ωB97M-V//r2SCAN+rVV10 with a CCSD(T) cluster correction predicts that the etch step (*Si)GeHF2 + H2O(g) → *SiH + GeHF2(OH)(g) (H2O breaking the last Ge-Si back bond) on Si(111):H with one H per top Si (simulation cell with a 1.15 nm² cross-section parallel to the surface) (remark: not checked against measurements) has an adsorption energy before reaction (negative if bound) of -0.25 eV, a reaction energy (from the separated reactants to the separated products) of 0.10 eV, a reaction energy (from the separated reactants to the adsorbed products, before desorption) of -0.12 eV and a desorption energy of the gaseous product of 0.21 eV.
ωB97M-V//r2SCAN+rVV10 gives the reaction O-BCl2* + H → O-BCl* + HCl (ligand's removal by a hydrogen atom; following O-H* + BCl3 → O-BCl2* + HCl; the grafted B is bonded to one O of the surface) on low-cristobalite SiO2(101) with 4.9 single silanol groups per square nanometre (cell cross-section 1.63 nm² parallel to the surface) (remark: not checked against measurements) an adsorption energy before reaction (negative if bound) of 0.02 eV, a reaction energy (from the separated reactants to the separated products) of 0.79 eV, a reaction energy (from the separated reactants to the adsorbed products, before desorption) of 0.47 eV and a desorption energy of the gaseous product of 0.32 eV.